Calculations on NiAl (nickel monoaluminide) (space group P2_13) with DFT-r2SCAN yield a mass per unit volume of 5.93 g cm⁻³, a cohesive energy of the solid of 4.76 eV/atom and a density of states at the Fermi level of 0.274 per eV per atom. Measurements on NiAl (Pm-3m) find a density of 5850 kg/m³.